gas-phase reaction Sc(N(CH₃)₂)3 + HBr → Sc(N(CH₃)₂)2Br + HN(CH₃)₂ | ωB97X-D3(BJ) | interatomic distance R(Sc-Br) of the newly created bond in the first product 2.51 angstrom | Sc-Br Mayer BO (bond formed, product 1) 0.93 | Hirshfeld charge of Sc in the first product 0.65 e | H–N internuclear separation for the new bond in the second-listed product 1.01 angstrom | H–N Mayer bond order in the second product (new bond) 0.98